DFT results

When a Si dangling bond backed by two O and one Si near the SiO2/Si(110) interface (1.4 Å into the amorphous SiO2 from interface 1, total charge 0, reaction: Si-H + H2O → Si-OH + H2) is calculated with HISS + transition-state theory with a kT/h prefactor (remark: one path at one site in one model; the products have a lower arrangement; not checked against measurements), the zero-point-corrected log10 of the reverse reaction rate in s⁻¹ at 125 °C is -12.0 and the zero-point-corrected log10 of the reverse reaction rate in s⁻¹ at 400 °C is -1.6.